CCSD(T)//ωB97X-D3(BJ) gives e + Ru(CO)(PF₃) → PF₃ + Ru(CO)+ + 2e (dissociative ionization, gas phase) (remark: not checked against measurements; a large triples correction; a ground state's spin is unsure) a 0 K thermochemical threshold energy of 9.42 eV.

PBEsol ΔSCF on r2SCAN geometries predicts that a Li atom occupying a Zn lattice site next to a Mg atom occupying a Zn lattice site (Li_Zn–Mg_Zn) in Ga1 In1 O4 Zn1 (space group P2/m, #10) (Ga and Zn ordered in rows, charge -1, atom: Mg with 5 O at 1.96 to 2.15 Å, part of the defect) (remark: such values missed their lab check, which had only other elements; the frozen core may make Mg's shifts 10 to 20% too large) has a Mg 2p XPS chemical shift vs. Mg on the Zn site (q = 0) of -0.44 eV.

DFT-PBEsol predicts that the ledge along [3-31] on the (110)-oriented surface of Mo1 Si2 (C11b structure, unreconstructed, one layer high, from the vicinal (5 4 -3) surface with terraces 10.2 Å wide) (remark: the same calculation in r2SCAN+rVV10 missed its lab check) has a step formation energy E_step per unit cell along the step of 1146 meV and an E_step per unit length of 146.5 meV/Å.

r2SCAN+rVV10 on r2SCAN geometries predicts that the recoil ejection of H from the surface of rearranged form of amorphous Si3N4 with NH2 and NH (kick along the outward normal to the H atom, which has 1 H-N bond to the surface and is outermost, 1.16 nm² cell at 0 K) (remark: not checked against measurements; a learned potential made the glass) has a rigid dissociation energy for loss of neutral H (no atoms relaxed) of 5.18 eV.

r2SCAN+rVV10 gives an adsorbed iridium cluster of 5 atoms on clean MgO(100) (lowest in energy among the flat-lying isomers) (remark: the program warned about an electronic state; the flat form isn't level) a shortest Ir-Ir bond length in the cluster of 2.29 Å, a distance to the nearest surface O atom of 1.94 Å, a sum of the Bader charges of the cluster atoms of -0.48 e, a sum of the Hirshfeld spin moments of the cluster atoms of 3.1 μB and an adhesion energy of the cluster to the support, without cluster relaxation energy (positive = attractive) of 3.31 eV.

r2SCAN-D4//ωB97X-D3(BJ) predicts that neutral THF loss from gaseous BF₃(thf) upon electron attachment to give BF₃⁻ (thf: tetrahydrofuran) (remark: not checked against measurements) has a 0 K thermochemical threshold energy of 1.12 eV.

hybrid DFT (HSE06) predicts that Si on S's site in free-standing monolayer 2H-WS2 (remark: such values missed their lab check) has a (+1/0) defect level above the top of the valence band of -0.19 eV, a (+1/0) defect level below the bottom of the conduction band of 2.56 eV, a Fermi-level position of the +1/0 charge-state transition, with the vacuum level as zero of -6.31 eV, a (0/−1) defect level above the top of the valence band of 0.92 eV, a (0/−1) defect level below the bottom of the conduction band of 1.44 eV and a Fermi-level position of the 0/-1 charge-state transition, with the vacuum level as zero of -5.19 eV.

r2SCAN + T-matrix gives a Hf atom occupying a C lattice site (Hf_C) in 4H-SiC (4H polytype, C(h) site, neutral, Hf relaxed off-site into an interstitial-vacancy-like configuration) (remark: not checked against measurements) a phonon-scattering resonance frequency f_res of 2.9 THz.

RPBE ΔSCF on r2SCAN+rVV10 geometries gives a surface Ru atom (bonded to H and 9 Ru; 1.2 Å below the adsorbate-free surface's top heavy atom) beside the adsorbed product of the step SiMe3(NMe2) → SiMe3* + NMe2* on Ru(0001) surface with a 1/4 ML p(2×2) oxygen adlayer in hcp hollow sites (0.99 nm⁻² coverage) (remark: its lab check passed, but had no case like this; the product may have lower forms) a Ru 3d5/2 core-level binding energy (CLBE, Fermi-level reference, aligned to one measured peak) of 279.58 eV and a Ru 3d5/2 BE shift from the substrate signal of -0.42 eV.

DFT (r2SCAN) predicts that F at the coincidence interface of Cu(111) with bcc Ta(110) (substituting for Cu 0.2 Å from the interface plane, one solute atom per 0.78 nm², matched at 14:10 surface cells, rotated by 10.2°, Ta strained by 3.1% and -2.7%) (remark: not checked against measurements; an idealized interface, with no sites tried inside the Ta; the solute relaxes over 1 Å off that site) has a segregation energy from substitutional solution in bulk copper (negative when the solute is bound) of -1.32 eV.

DD-RSH-CAM gives Ru in an interstitial position (Ruᵢ) in zincblende BN a Ru–B nearest-neighbour bond length for charge +2 of 1.90 Å, a Ru–B nearest-neighbour bond length for charge +1 of 1.93 Å, a Ru–B nearest-neighbour bond length for charge 0 of 1.93 Å, a Ru–N nearest-neighbour bond length for charge -1 of 1.78 Å and a Ru–N nearest-neighbour bond length for charge -2 of 1.78 Å.

PBE0-D3(BJ) gives gaseous WCl5(NH2) a total dipole moment of 3.44 D, an energy of the highest occupied molecular orbital of -8.39 eV, a theoretical ε_LUMO − ε_HOMO of 3.65 eV, a zero-point vibrational correction of 87.7 kJ/mol, a standard molar entropy S°_m(298 K) of 433 J/(mol K) and a strongest IR band position (harmonic) of 687 1/cm.

r2SCAN+rVV10 gives Hf(OMe)4 adsorbed on TiN(111), with a full layer of O in the places of the next N, and H on one O in three (intact molecule, surface coverage 1.08 nm^-2) (remark: an idealized termination) an energy cost of deforming the surface to its adsorbed geometry of 0.86 eV, an adsorbate strain energy (distortion/interaction analysis) of 1.14 eV, an adsorbate-surface interaction energy E_int at the adsorbed geometry of -4.28 eV and a nonlocal dispersion contribution to the adsorption energy of -0.65 eV.

r2SCAN ΔSCF on r2SCAN+rVV10 geometries predicts that a C atom (in a molecule with no bond to the surface; bonded to 3 H and C) of intact adsorbed MeCHO on hydroxylated α-cristobalite SiO₂(101) (single silanols, 4.9 OH/nm²) (0.61 nm⁻² coverage) (remark: its lab check passed, but had no case like this; at best metastable, as a reacted form is lower) has an E_B(C 1s) (adsorbate-free surface E_vac = 0, calibrated to one experimental line) of 291.45 eV.

PBE0-D3(BJ)//ωB97X-D3(BJ) gives the gas-phase dissociative electron attachment e⁻ + AlMeI2 → AlI2⁻ + CH3 (remark: not checked against measurements) a 0 K thermochemical threshold energy of 0.73 eV.

scalar-relativistic r2SCAN predicts that an isolated pair of neutral H and Ru atoms (lowest electronic state found) has a HOMO eigenvalue at an interatomic distance of 0.05 Å of -4.78 eV, a HOMO eigenvalue at an interatomic distance of 0.07 Å of -4.74 eV, a HOMO eigenvalue at an interatomic distance of 0.1 Å of -4.73 eV, a HOMO eigenvalue at an interatomic distance of 0.125 Å of -4.75 eV, a HOMO eigenvalue at an interatomic distance of 0.15 Å of -4.78 eV and a HOMO eigenvalue at an interatomic distance of 0.2 Å of -4.81 eV.

hybrid DFT (HSE06) predicts that a N interstitial (Nᵢ) in w-AlN (charge -2, spin 1/2, about Cs symmetry, nucleus: N with 4 Al at 1.88 to 1.91 Å, 5.12 Å from the atom with the most spin) (remark: this charge is never the stable one) has a ¹⁴N A-tensor eigenvalue of smallest magnitude of 3.89 MHz, a ¹⁴N A-tensor eigenvalue of intermediate magnitude of 3.92 MHz, a largest-magnitude principal value of the ¹⁴N hyperfine tensor of 6.63 MHz and a core-polarization contribution to the ¹⁴N isotropic hyperfine coupling constant of -0.72 MHz.

r2SCAN-D4//ωB97X-D3(BJ) predicts that H + AlH(CH₃)₂ → H₂ + AlH(CH₂)(CH₃) (abstraction, gas phase) has an enthalpy of reaction at 298 K of -34.8 kJ/mol.

PW6B95-D3(BJ)//ωB97X-D3(BJ) (ωB97X-V for some structures) predicts that the gas-phase reaction between WOCl₄ and CH₃OH yielding the addition product W(CH₃O)(OH)Cl₄ (remark: not checked against measurements) has an activation enthalpy ΔH‡ at 298 K for the singlet pathway from isolated reactants of 59.7 kJ/mol.

HISS gives F on O's site in amorphous In-Ga oxide (In:Ga = 1:2) (at an O site originally bonded to Ga at 1.93 Å, Ga at 1.95 Å, Ga at 1.97 Å, In at 2.15 Å, Fermi level at the conduction band minimum, against ½F2 and ½O2) (remark: a learned potential made the glass; not checked against measurements; one site in one model; may include the glass's own relaxation; the ion has left its site, so it's more like an interstitial near a neutral vacancy) a formation energy in charge state -1 of 0.22 eV.

RPBE//r2SCAN+rVV10 gives the etch step *MoOF + *F → MoOF2(g) (the Mo is an adatom, and takes F from the terrace) on Mo(110) with a terrace F coverage of 8.0 nm⁻² (lateral cell area of 1.12 nm²) (remark: not checked against measurements; other bonds change too; the open-shell product is less sure) a reaction energy with the separated products as the final state of 2.45 eV, a desorption energy of the product molecule of 2.12 eV and a product desorption energy from the most stable adsorption geometry found of 2.32 eV.

PBE0-D3(BJ)//ωB97X-D3(BJ) predicts that the dipolar dissociation (DD) channel e⁻ + Mo(PF₃)₂ → [PF₃]⁻ + [Mo(PF₃)]⁺ + e⁻ (gas phase) (remark: not checked against measurements; a ground state's spin is unsure) has a 0 K thermochemical threshold energy of 7.99 eV.

LC-ωPBE predicts that a Si dangling bond (backed by two N and one O) near the interface of Si4O5N2 on Si(001) (1.9 Å into the amorphous Si4O5N2 from interface 1, total charge 0, reaction: Si• + H2O → Si-OH + H) (remark: one path at one site in one model; an end point may not be fully relaxed; not checked against measurements) has a final-state energy relative to the isolated neutral dangling bond and gas-phase H₂O of -0.38 eV.

DFT (r2SCAN) gives S at the coincidence-type interphase boundary between (111)-oriented Cu and (0001)-oriented, Ta-terminated trigonal Ta₂N (1 solute per 0.72 nm², 13:9 surface unit cell match, twist angle 13.9°, Ta₂N strain -1.2% and -1.2%) (remark: this method missed its lab check; an idealized interface, with no sites tried inside the Ta2N; the conductor would break within itself first) a free-surface minus interface segregation energy per solute atom (Rice-Wang, negative = embrittling), with the solute on the Cu fracture surface of -1.35 eV and an areal change in interface separation energy caused by the solute, solute left on the Cu surface of -0.30 J/m2.